{"compound": "orthorhombic CaPdGa", "space_group": "Pnma", "method": "r2SCAN", "elastic constant C11 [GPa]": 85.7, "elastic constant C12 [GPa]": 49.4, "elastic constant C13 [GPa]": 67.5, "elastic constant C22 [GPa]": 96.6, "elastic constant C23 [GPa]": 85.8, "elastic constant C33 [GPa]": 97.1}
{"compound": "Rb2ZrF6", "space_group": "P-3m1", "method": "r2SCAN", "E_hull [meV per atom]": 0.0, "E_coh [eV atom⁻¹]": 5.06, "ρ [g cm⁻³]": 4.04}
{"compound": "tetragonal La2MoO6", "space_group": "I-42m", "method": "r2SCAN", "remark": "elastically unstable", "elastic constant C11 [GPa]": 126, "elastic constant C12 [GPa]": 84.0, "elastic constant C13 [GPa]": 92.5, "elastic constant C33 [GPa]": 177, "elastic constant C44 [GPa]": -28.5, "elastic constant C66 [GPa]": 50.0}
{"compound": "monoclinic Ba2GeAsN", "space_group": "P2_1/m", "method": "r²SCAN+rVV10 shifted to the HSE06 gap", "theoretical optical absorption onset relative to Eg [eV]": 0.28, "absorption threshold for vertical transitions at α = 10 μm⁻¹ [eV]": 1.44, "direct optical absorption coefficient α at λ = 589 nm [per μm]": 34, "ideal solar cell efficiency η (thickness L = 0.5 μm, direct absorption) [%]": 11.2}
{"compound": "monoclinic AuTeO4", "space_group": "P2_1/c", "method": "r2SCAN", "shortest Te–O distance [Å]": 1.94, "shortest Au–O distance [Å]": 2.09}
{"compound": "orthorhombic Ca2Ni2Ga", "space_group": "Immm", "method": "r2SCAN", "elastic constant C44 [GPa]": 25.5, "elastic constant C55 [GPa]": 23.7, "elastic constant C66 [GPa]": 47.3}
{"compound": "cubic Ti6Ni7Ga16", "space_group": "Fm-3m", "method": "r2SCAN", "cell volume per atom [Å³ per atom]": 14.0}
{"compound": "monoclinic InNpBr4", "space_group": "C2/c", "method": "r²SCAN+U", "magnetization M [μ_B/atom]": 0.00}
{"compound": "HgIn", "space_group": "R-3m", "method": "r2SCAN", "mean Bader atomic volume of mercury [Å³]": 27.9, "mean Bader atomic volume of indium [Å³]": 23.6}
{"compound": "RbBiBe2F8", "space_group": "R32", "method": "r2SCAN", "shortest Be–F distance [Å]": 1.47, "shortest Bi–F distance [Å]": 2.28, "shortest Rb–F distance [Å]": 2.94}
{"compound": "cubic Ni3AgO", "space_group": "Pm-3m", "method": "r2SCAN", "interband part of Im ε(ω) at a photon energy of 3 eV": 12, "interband part of Im ε(ω) at a photon energy of 5 eV": 6.2}
{"compound": "orthorhombic Ba4Te3Se", "space_group": "Cmmm", "method": "r²SCAN+rVV10", "valence-band separation Ev1 − Ev2 [eV]": 0.00}
{"compound": "orthorhombic Ce3Ag4Sn4", "space_group": "Immm", "method": "r2SCAN", "magnetization M [μ_B/atom]": 0.00}
{"compound": "monoclinic NaTmBr4", "space_group": "P2/m", "method": "r²SCAN+rVV10", "me* along b [m_0]": 0.35, "electron effective mass at 6° from the normal to the bc plane [m_0]": 7.6, "electron m* at 6° relative to the c axis [m_0]": 30}
{"compound": "monoclinic La6AsSe2S3", "space_group": "C2/m", "method": "r²SCAN+rVV10", "ε1 at 633 nm": -0.13, "Im(ε) at 633 nm": 1.9}
{"compound": "monoclinic TiTa2W2Mo4", "space_group": "C2/m", "method": "r2SCAN", "number of 3d electrons per titanium atom in filled states": 2.8, "occupied Ti 3d band center relative to the Fermi level [eV]": -1.51, "number of 5d electrons per tantalum atom in filled states": 3.9, "occupied Ta 5d band center relative to the Fermi level [eV]": -2.28, "number of 5d electrons per tungsten atom in filled states": 5.0, "occupied W 5d band center relative to the Fermi level [eV]": -2.31}
{"compound": "Pt2Zn2Ga", "space_group": "P-3m1", "method": "r2SCAN", "reflectivity at 450 nm [%]": 53, "reflectivity at 550 nm [%]": 46, "reflectivity at 633 nm [%]": 61, "reflectivity at 650 nm [%]": 67}
{"compound": "cubic WNi4Ru", "space_group": "F-43m", "method": "r2SCAN", "minimum Ni–Ni interatomic distance [Å]": 2.30, "shortest Ni–Ru distance [Å]": 2.71, "shortest W–Ni distance [Å]": 2.71}
{"compound": "cubic Ca2P", "space_group": "Fm-3m", "method": "r²SCAN+rVV10", "interband part of Im ε(ω) at a photon energy of 0.5 eV": 0.03, "interband part of Im ε(ω) at a photon energy of 0.75 eV": 0.12, "interband part of Im ε(ω) at a photon energy of 1 eV": 0.01, "interband part of Im ε(ω) at a photon energy of 1.25 eV": 0.24, "interband part of Im ε(ω) at a photon energy of 1.5 eV": 1.7, "interband part of Im ε(ω) at a photon energy of 2 eV": 3.9}
{"compound": "triclinic C18H18N4O6", "space_group": "P1", "method": "r²SCAN+rVV10", "shortest H–O distance [Å]": 0.98, "shortest H–N distance [Å]": 1.02, "shortest C–H distance [Å]": 1.08, "shortest C–O distance [Å]": 1.23, "shortest O–N distance [Å]": 1.23, "shortest C–N distance [Å]": 1.28}
{"compound": "tetragonal MoNi9Ga2", "space_group": "P4/mmm", "method": "r2SCAN", "cell volume per atom [Å³ per atom]": 11.2}
{"compound": "triclinic Li2AgP4O12", "space_group": "P-1", "method": "r2SCAN", "theoretical smallest valence-to-conduction band separation at the same k-point [eV]": 1.09}
{"compound": "tetragonal ZrRhAu2", "space_group": "P4/nmm", "method": "r2SCAN", "ρλ product along the least favorable axis [×10⁻¹⁶ Ω m²]": 12.7}
{"compound": "YAcPuO6", "space_group": "P-31c", "method": "r²SCAN shifted to the HSE06 gap", "n(0)": 2.02, "ion-clamped dielectric constant": 4.07, "real part of the complex refractive index at 589 nm": 2.08, "double refraction at long wavelengths": 0.145, "birefringence at a wavelength of 589 nm": 0.172, "absorption threshold for vertical transitions at α = 1 μm⁻¹ [eV]": 2.69}
{"compound": "hexagonal Ta4InC3", "space_group": "P6_3/mmc", "method": "r2SCAN", "reflectivity at 450 nm [%]": 57, "reflectivity at 550 nm [%]": 58, "reflectivity at 633 nm [%]": 56, "reflectivity at 650 nm [%]": 56}
{"compound": "triclinic C7H14N4O5S", "space_group": "P1", "method": "r²SCAN+rVV10", "zz component of the S electric-field-gradient tensor in its principal axis system [×10²¹ V/m²]": 21.8, "electric field gradient asymmetry η at the sulfur nucleus": 0.51, "modulus of the sulfur nuclear quadrupole coupling e²Qq/h [MHz]": 36.6, "S NQR frequency ν_NQR (highest line) [MHz]": 19.1}
{"compound": "tetragonal CrPt9Sn2", "space_group": "P4/mmm", "method": "r2SCAN", "number of 5p electrons per tin atom in filled states": 2.5, "occupied Sn 5p band center relative to the Fermi level [eV]": -5.36}
{"compound": "orthorhombic SrMgGa2Si", "space_group": "Imm2", "method": "r2SCAN", "absorptive part ε2 of the interband dielectric function averaged from 800 to 2500 nm": 23}
{"compound": "tetragonal Ta3Nb4Sn", "space_group": "P4/mmm", "method": "r2SCAN", "hyperbolic bandwidth [eV]": 0.00, "absorptive part ε2 of the interband dielectric function averaged from 800 to 2500 nm": 48}
{"compound": "rhombohedral La7CoCl12", "space_group": "R-3", "method": "r²SCAN+rVV10 shifted to the HSE06 gap", "ordinary-ray index of refraction at a wavelength of 589 nm": 2.07, "refractive index nc at 589 nm": 1.96}
{"compound": "orthorhombic NbCuGa", "space_group": "Amm2", "method": "r2SCAN", "ε1 at 633 nm": -2.4, "Im(ε) at 633 nm": 22}
{"compound": "tetragonal Cu3GaS4", "space_group": "I-42m", "method": "r2SCAN", "⟨q_Bader⟩(Cu) [e]": 0.63, "⟨q_Bader⟩(Ga) [e]": 1.28, "⟨q_Bader⟩(S) [e]": -0.79}